Formula, Space group, Case, Functional, Remark, Substitutional energy [eV]
intermetallic ScTiNi, Pnma, "substitutional Ta on the Sc site, on 1 of 8 sublattice sites", r²SCAN, -, 0.8
HgGa4Sb4Te, R3m, "Sn substituting for Sb (site 3 of 4), 1 in 16", HSE06, doubtful: it includes the strain energy of another functional's geometry, 1.0
Ag₂SnGeBr₆, R3, "substitutional I on the Br site (site 1 of 2), on 1 of 18 sublattice sites", SG4, -, 0.2
tetragonal ZnV₂O₄, -, "substitutional Bi on the vanadium site, on 1 of 8 sublattice sites", HSE06, doubtful: it includes the strain energy of another functional's geometry, 6.9
BaH₅O₃Cl, P4/nmm, "substitutional Y on the Ba site, on 1 of 4 sublattice sites", vdW-DF2, doubtful: it includes the strain energy of another functional's geometry, 2.9
titanium palladium germanide TiPdGe, P6̄2m, "substitutional Pb on the Pd site, on 1 of 9 sublattice sites", PET-OMat-S (machine-learned potential), -, 3.0
TlSnCl3, R-3, "In substituting for Sn, 1 in 6", rVV10, -, 0.7
Pt3Ag4, R3, "Mg substituting for Ag (site 1 of 2), 1 in 16", vdW-DF3-opt2, -, -1.6
Nb2Te, P4/nmm, "I substituting for Te, 1 in 8", rVV10, -, 0.4
tantalum tungsten molybdenum silicide Ta₂WMo₂Si₃, C2/c, "substitutional Hf on the Ta site, on 1 of 8 sublattice sites", r²SCAN, -, -0.2
zirconium oxide Zr₃O, P6₃22, "substitutional Co on the Zr site, on 1 of 18 sublattice sites", GGA-PBEsol, -, 1.9
Ta15W, Pm-3m, "Zr substituting for Ta (site 1 of 4), 1 in 30", HSE06, -, 0.6
intermetallic Ti₃Pt₂Zn, Pmma, "substitutional Mg on the Ti site (next to 6 Pt, 4 Ti and 2 Zn), on 1 of 12 sublattice sites", HSE06, -, 0.8
intermetallic IrRh₂Co₄, C2/m, "substitutional Ag on the Rh site, on 1 of 10 sublattice sites", HSE06, doubtful: it includes the strain energy of another functional's geometry, 0.9
CdGa₄Sb₄Se, Cm, "substitutional Te on the Sb site (site 2 of 4), on 1 of 12 sublattice sites", HSE06, doubtful, 0.5
intermetallic Pt₄CuAl₃, C2/m, "substitutional Ga on the Al site (next to 4 Al and 8 Pt), on 1 of 12 sublattice sites", r2SCAN+SOC, doubtful: it includes the strain energy of another functional's geometry, 1.0
galena (lead sulfide), Fm3̄m, "substitutional As on the Pb site, on 1 of 16 sublattice sites", LAK, doubtful: it includes the strain energy of another functional's geometry, 2.4
intermetallic WAl₁₂, Im3̄, "substitutional Sn on the Al site, on 1 of 24 sublattice sites", GGA-PBEsol, doubtful, 0.4
magnesium aluminate (MgAl₂O₄), Cmcm, "substitutional Se on the Al site, on 1 of 12 sublattice sites", MACE-MPA-0 (machine-learned potential), -, 8.5
intermetallic Mg₅Pd, P31m, "substitutional Pt on the Pd site, on 1 of 12 sublattice sites", r2SCAN+rVV10, doubtful: it includes the strain energy of another functional's geometry, -0.6
Heusler TiCo₂Al, Fm3̄m, "substitutional vanadium on the Co site, on 1 of 16 sublattice sites", GGA-PBEsol, -, 1.5
cerium rhodium silicide CeRh₂Si₂, I4/mmm, "substitutional Ag on the Rh site, on 1 of 10 sublattice sites", r²SCAN, doubtful: it includes the strain energy of another functional's geometry, 2.5
intermetallic Au₅AgGa₂, I4/mcm, "substitutional Pd on the Ag site, on 1 of 4 sublattice sites", r2SCAN+D3(BJ)-ATM, -, -0.3
tellurium trioxide (TeO₃), R3̄c, "substitutional Y on the Te site, on 1 of 8 sublattice sites", r2SCAN-L, doubtful: it includes the strain energy of another functional's geometry, -1.8